Compound & Space group & Functional & Remark & Mixing energy relative to Ba2ScTaO6 and Ca2ScTaO6 in the Fm-3m structure [meV per atom] \\
\hline
cubic BaCaScTaO6 & #216 & r2SCAN & doubtful: the cell and its end members may not have kept one structure & 11.93 \\